Computed values

Task: estimate the r2SCAN+rVV10//rev-vdW-DF2 result for the reaction Ru(Me-amd)2(CO)2* → Ru(Me-amd)2(CO)* + CO* on Ru(10-15) (Me-amd: N,N'-dimethylacetamidinate) (remark: the same calculation in rev-vdW-DF2 missed its lab check; DFT didn't follow the whole path).
Answer: E_a from the adsorbed reactant 0.54 eV and apparent activation barrier, referenced to the gas-phase reactant -5.89 eV

Task: estimate the r2SCAN-D4//PBE0-D3(BJ) result for the gas-phase reaction SiMe3(NMe2) + HF → SiMe3F + HNMe2 (remark: not checked against measurements).
Answer: enthalpy of reaction at 298 K -100.6 kJ mol⁻¹

Task: estimate the PBE0-D3(BJ)//ωB97X-D3(BJ) result for the gas-phase DEA channel B(SiH₃)₂ + e⁻ → B(SiH₃) + SiH₃⁻ (remark: not checked against measurements; a structure keeps a stray imaginary mode).
Answer: E_th (thermochemical, 0 K) 2.22 eV

Task: estimate the rev-vdW-DF2 result for the reaction CHCHCCHC* + O* → CCHCCHC* + OH* on Rh(111) (remark: this method missed its lab check).
Answer: activation barrier from reactants adsorbed at infinite separation 1.69 eV

Q: What does PBEsol give for polar orthorhombic Hf₀.₅Zr₀.₅O₂ (S.G. 29, Pca21), 1.56% O site vacancies, uncompensated ((111) epitaxial film, +2% biaxial strain, alloy modeled by one Hf₁₆Zr₁₆O₆₃ SQS) (remark: not checked against measurements)?
A: The ε_r^S (static, mean) is 26.8, the clamped out-of-plane dielectric constant of the film (static) is 25.3, the average ion-clamped dielectric constant ε_∞ is 5.54, the static dielectric constant along the long a axis at fixed strain is 22.9, the ε_b at fixed strain (static) is 29.6 and the static dielectric constant along the polar c axis at fixed strain is 28.1.

Q: What does B2GP-PLYP-D3(BJ)//ωB97X-D3(BJ) give for the gas-phase ion-pair formation e⁻ + TiCpMe3 → TiCpMe2⁺ + CH3⁻ + e⁻ (remark: not checked against measurements)?
A: The E_th (thermochemical, 0 K) is 9.02 eV.

Task: estimate the PBE0-D3(BJ)//ωB97X-D3(BJ) result for the gas-phase dissociative electron attachment e⁻ + GaH3(CO) → GaH2(CO)⁻ + H (remark: not checked against measurements).
Answer: E_th (thermochemical, 0 K) 1.79 eV

Q: What does r2SCAN+rVV10//rev-vdW-DF2 give for Al(N(CH₃)₂)F₂* on Al/Rh-terminated RhAl(110) (remark: the same calculation in rev-vdW-DF2 missed its lab check)?
A: The binding energy to the surface (negative if bound) is -2.71 eV and the formation energy relative to Al(s), CH₄(g), NH₃(g), HF(g) and H₂(g) is -3.49 eV.

Task: estimate the rev-vdW-DF2 result for Co(0001) with adsorbed CH₃N(CH)CH₂CN(CH)CH₃.
Answer: net QTAIM charge on the adsorbate -1.02 e, Δφ on adsorption at 0.85 nm² per adsorbate -1.67 eV and ω_max of the adsorbate (harmonic) 3029 cm-1

Task: estimate the rev-vdW-DF2 on r2SCAN+rVV10 geometries result for the reaction Si-O + NH3 → Si-NH2 + H-O of one molecule with one Si-O bond in Si₄₂C₁₀O₆₄ model of amorphous silicon oxycarbide containing 9 at.% carbon and no hydrogen (one scissile bond of 1.67 Å selected for a low-lying transition state, with 4 O around the target Si and 2 Si around the leaving O, whose other bond is at 158° to it) (remark: the same calculation in r2SCAN+rVV10 missed its lab check on reaction energies; the glass is a bond-switching model).
Answer: product-state energy with the free molecule plus empty glass as the zero of energy (negative = more stable) -0.51 eV

Q: What does RPBE on rescaled rev-vdW-DF2 geometries give for one silicon atom incorporated on the tantalum sublattice of Al₃Ta at 1.3 Å below the aluminum-terminated (110) face (Si moves off-site on relaxation) (remark: the same calculation in rev-vdW-DF2 missed its lab check on pure metals)?
A: The Si-for-Ta substitution energy vs. solid silicon and tantalum is 2.08 eV and the energy change on moving the impurity to this site from an equivalent site 4.0 Å below the surface is -0.17 eV.

Task: estimate the PBE0-D3(BJ) result for gaseous GeMe(OMe)3.
Answer: molecular dipole moment 1.02 D, HOMO energy, E_HOMO -7.74 eV, theoretical HOMO-LUMO energy gap 7.49 eV, vibrational zero-point energy 428.3 kJ mol⁻¹, S°(298 K) 479 J/(mol K) and harmonic ν̃ of the most intense IR band 1113 cm-1

Q: What does DD-PBE0 give for the N₂ interstitial in amorphous Ga-Zn oxide with a cation ratio of Ga:Zn = 5:1 (adjacent to a void, where the charge 0 state is an N₂ molecule with no metal bound to either N, Fermi energy at the conduction band edge, relative to gaseous N₂) (remark: a learned potential made the glass; not checked against measurements; without dispersion; one site in one model)?
A: The formation energy in charge state 0 is 0.83 eV.

Task: estimate the harmonic transition-state theory on rev-vdW-DF2 result for the reaction Mo(NH2)Cl2* → Mo(NH2)Cl* + Cl* on Mo/N-terminated β-Mo2N(001) (remark: this method missed its lab check on barriers).
Answer: log10 k_fwd (s⁻¹) at 200 °C 12.2, log10 k_fwd (s⁻¹) at 300 °C 12.3 and log10 k_fwd (s⁻¹) at 400 °C 12.4

Q: What does RPBE//r2SCAN+rVV10 give for the reaction HCl(g) → Cl(surface) + 1/2 H2(g) on AlN(10-10) + 2.2 Cl/nm² (adsorbed on the bare surface) (0.93 nm² slab cell) (remark: not checked against measurements)?
A: The mean reaction energy between zero coverage and this coverage is -0.49 eV.

Task: estimate the PBEsol on HSE06 geometries result for Ga_N in GaN (charge +2, spin 1, about C3v symmetry, nucleus: Ga with 3 N at 1.90 to 1.92 Å and 1 Ga at 2.37 Å, 2.37 Å from the atom with the most spin, mean of 3 alike) (remark: the isotropic part lacks core polarization).
Answer: ⁶⁹Ga isotropic hyperfine coupling 124 MHz and dipolar hyperfine coupling T(⁶⁹Ga) (A∥ = A_iso + 2T) 30.2 MHz

Q: What does scalar-relativistic Hartree-Fock give for the manganese–indium neutral-atom pair in isolation (lowest state found, E(AB) − E(A) − E(B)) (remark: not checked against measurements)?
A: The interaction potential at an internuclear distance of 0.7 Å is 603.2 eV, the interaction potential at an internuclear distance of 0.8 Å is 367.5 eV, the interaction potential at an internuclear distance of 0.9 Å is 237.7 eV, the interaction potential at an internuclear distance of 1 Å is 158.8 eV, the interaction potential at an internuclear distance of 1.1 Å is 107.6 eV and the interaction potential at an internuclear distance of 1.2 Å is 73.37 eV.

Q: What does r2SCAN+rVV10 on rescaled rev-vdW-DF2 geometries give for Al in place of one Ti atom 4.2 Å below the Al-terminated γ-TiAl(110) surface (indices of the four-atom cell) (remark: the same calculation in rev-vdW-DF2 missed its lab check on pure metals; the slab may have a lower magnetic state)?
A: The Al-for-Ti substitution energy vs. solid aluminum and titanium is 0.12 eV.

Task: estimate the r2SCAN+rVV10 result for the etch step HBr(g) → Br (on 1 Al) + H (on 1 O) (HBr splitting its H-Br bond, starting over Al and O) on α-Al₂O₃ (1-102) surface without adsorbates (A_cell = 1.22 nm²).
Answer: vacuum-referenced highest occupied eigenvalue of the slab prior to the step -6.57 eV, energy of the lowest unoccupied state of the initial slab, referenced to vacuum -1.81 eV and change in outward dipole moment per cell from the initial surface to the adsorbed products -0.36 e Å

Task: estimate the r2SCAN+rVV10 result for H₂O on the (101) surface of α-cristobalite SiO₂ carrying 4.9 F atoms per nm² (adsorbed as the whole molecule, 0.61 per square nanometre).
Answer: net atoms-in-molecules (Bader) charge on the adsorbate 0.01 e and vacuum energy level shift on adsorption -0.33 eV

Task: estimate the HSE06 on r2SCAN geometries result for a Zn atom (bonded to 4 O; 2.60 Å from the defect) at interstitial H (charge -1; as H on metal; nearest metals Zn at 1.6 Å, Zn at 1.8 Å, Zn at 2.6 Å, Ga at 2.9 Å and Zn at 3.2 Å) in amorphous oxide of Ga and Zn in the atomic ratio 1:5 (remark: such values missed their lab check; a learned potential made the glass; usually not the lowest form at this charge).
Answer: ⁶⁷Zn C_Q 24.2 MHz

Task: estimate the r2SCAN-D4//ωB97X-D3(BJ) result for the vapor-phase conversion of ZrF₄ and AlH(CH₃)₂ into ZrHF₃ and Al(CH₃)₂F by exchange of ligands (remark: not checked against measurements).
Answer: ΔH_rxn at 298 K 28.3 kJ mol⁻¹

Q: What does r2SCAN + transition-state theory give for low-density a-InGaZnO₄ containing one V_O, ρ = 5.53 g cm⁻³ (168-atom cell, configuration 7) (remark: a learned potential made the glass; not checked against measurements)?
A: The E_a of defect diffusion in charge state +2, 100–400 °C is 1.61 eV and the log₁₀(D₀ / cm² s⁻¹) for charge state +2, 100–400 °C is -1.4.

Q: What does harmonic transition-state theory on rev-vdW-DF2 give for H atom transfer from adsorbed CHNH₂ to the Si-terminated C54-TiSi₂(111) surface, leaving CNH₂* (remark: this method missed its lab check on barriers)?
A: The log10 k_fwd (s⁻¹) at 200 °C is 6.0, the log10 k_fwd (s⁻¹) at 300 °C is 7.3, the log10 k_fwd (s⁻¹) at 400 °C is 8.3 and the 300 °C reverse rate constant per site at unit coverages, log10(k/s⁻¹) is 9.1.